Simulation summary

| compound | space group | system | theory | remark | result |
|---|---|---|---|---|---|
| Hf4C3 | R-3m | (11-20) surface, 4.9 Å film | HSE | - | electron work function 3.30 eV |
| Ti3TaC | C2/m | P substituting for C, 1 in 6 | r²SCAN | - | energy of substitution 0.54 eV |
| Na2PbMnCl6 | R3 | Br substituting for Cl (site 1 of 2), 1 in 24 | r²SCAN | - | lattice parameter a 6.926 Å; lattice constant c 18.68 Å; ⟨d⟩ from the doped site to its 4 NNs 2.887 Å; ΔV/V (per-atom volumes) 0.668 % |
| AgInSe2 | P3m1 | (11-20) surface, 8.6 Å film | GGA-PBEsol | - | surface energy per unit area 0.18 J/m2 |
| cubic BaSrCaFeO6 | F-43m, #216 | K-for-Ca substitution, 1 of 4 replaced | GGA-PBEsol | - | energy of substitution 5.21 eV |
| trigonal TiCo2NiSi5 | P3m1, #156 | neutral missing Si atom (site 5 of 5), 36 atoms per supercell | HSE12s | - | mean density of states in a window of roughly ±0.4 eV centred on EF 0.258 states/eV per atom |
| Co3Al2B2 | Cmmm | (100) surface, 7.3 Å film | r²SCAN | - | magnetization M 0.42 μB per atom |
| hexagonal CsRbLa2O4 | P-6m2, #187 | neutral missing O atom (site 1 of 2), 32-atom cell, chemical potentials of the pure elements | MACE-MPA-0 (machine-learned potential) | - | defect formation enthalpy ΔHf 6.03 eV |
| MnIr4Ga3 | I4/mmm | neutral Mn vacancy, 32-atom cell, from the pure elements | GGA-PBEsol | doubtful | defect formation enthalpy ΔHf 1.11 eV |
| monoclinic Mn2Fe3PtNi2 | Pm, #6 | neutral Fe-on-Pt antisite, 32-atom cell, chemical potentials of the pure elements | optPBE-vdW | doubtful: it includes the strain energy of another functional's geometry | defect formation enthalpy ΔHf 1.00 eV |
| monoclinic Mg3CdSn2O6 | Pm, #6 | neutral interstitial Mg, 24 atoms per supercell | MS1 | - | theoretical largest energy gap near the Fermi level 0.574 eV; theoretical E_LUMO − E_HOMO 0.574 eV |
| alpha-Li2O (110) | - | 4.9 Å thick film | HSE | - | ionisation energy 5.70 eV |
| trigonal AcCuTeO6 | P312, #149 | - | MACE-MPA-0 (machine-learned potential) | - | min. optical phonon freq. at Γ (imag. as negative) 93.43 1/cm |
| Fe4GaAl3 | Pmmm | Mn substituting for Fe (next to 6 Al and 2 Ga), 1 in 16 | vdW-DF2 | doubtful: it includes the strain energy of another functional's geometry | energy of substitution 0.03 eV |
| Ba2PtCuZn6 | R-3m | - | GGA-PBEsol | - | V/N 21.2 A^3/atom |
| orthorhombic KHS | Cmcm, #63 | - | HSE | - | V/N 23.3 A^3/atom |